r²SCAN predicts that antifluorite sodium monosulfide in Fm-3m has a calculated smallest direct gap of 3.09 eV. HSE06 gives Cs2PdSb2 in P4/mmm a calculated smallest direct gap of 0.46 eV. r²SCAN predicts that RaCdSnTe4 in I-4 has a calculated smallest direct gap of 0.97 eV. HSE06 predicts that Ba2AuN in R-3m has a calculated smallest direct gap of 1.15 eV. HSE06 gives Cs2PtHg in Fm-3m a calculated smallest direct gap of 1.01 eV. HSEsol predicts that CsAgBr3 in I4/mmm has a calculated smallest direct gap of 0.32 eV, a mass per unit volume of 4.97 g/cm3 and a ΔE vs. competing phases of -5 meV/atom. r²SCAN predicts that NaCuV2O6 in C2/c has a calculated smallest direct gap of 0.99 eV. PBE0 gives Li2Mg(CO3)2 in R-3 a calculated smallest direct gap of 8.16 eV, a mass per unit volume of 2.56 g/cm3 and a ΔE vs. competing phases of 23 meV/atom. HSE06 predicts that delafossite LuAgO2 in R-3m has a calculated smallest direct gap of 4.34 eV. HSE06 gives barium thorium oxide in Pnma a calculated smallest direct gap of 4.96 eV. r²SCAN gives BaReO3 in Pm-3m a calculated smallest direct gap of 1.60 eV. r²SCAN gives Ba2HgO3 in Pnma a calculated smallest direct gap of 1.70 eV.